GaP (gallium monophosphide), $\mathrm{S_{P}}$–$\mathrm{Vac_{Ga}}$ complex, charge 0, spin 1, about C3v symmetry, nucleus: P with 4 Ga at 2.36 to 2.38 Å, 3.93 Å from the atom with the most spin, mean of 6 alike / PBEsol on HSE06 geometries (remark: the isotropic part lacks core polarization; in a test radical the isotropic part was over 25% off the all-electron value) / isotropic ³¹P hyperfine coupling a 13.2 MHz / axial ³¹P hyperfine coupling b (A∥ = a + 2b) 8.36 MHz